Calculated properties

NaInSe₂ (#166) was studied in LDA (VWN), where its calculated energy gap equals 0.9 eV. In₃GaTe₄ (#47) (-2.4% uniaxial deformation along [010]) was studied in PBEsol+D3(BJ), where its DOS within ~0.2 eV of E_F equals 0.439 states/eV per atom.